Al adatom on freestanding monolayer 1T-ZrS2 was studied in HSE (remark: such sites, shapes and spins missed their lab check), where its h_Al above the outer atomic plane (q = +1) equals 1.67 Å and its Bader charge of the Al atom in charge state +1 equals 1.02 e.